Q: What does HSE06 hybrid DFT give for Pd2Li13 [No. 2]?
A: The D(E) averaged from about 0.4 eV below to about 0.4 eV above EF is 0.309 states/eV per atom.